1. C₁₆H₁₁OCl (space group No. 1): r2SCAN+rVV10 E_form -0.06 eV atom⁻¹
2. Fr2CuI4 (space group P21/m): r2SCAN+rVV10 E_form -1.07 eV atom⁻¹
3. C₃H₄CdIN₃S (space group No. 14): r2SCAN+rVV10 E_form -0.13 eV atom⁻¹
4. Au₃Cr₂Pd₄ (space group No. 12): DFT (r2SCAN) E_form -0.17 eV atom⁻¹